Simulation summary

AlSb in F-43m | r²SCAN | shortest Sb–Al distance around Sb (×4) 2.68 Å | Sb–Al bond-stretching stiffness for each of the 4 Al atoms closest to Sb 5.0 eV/Å²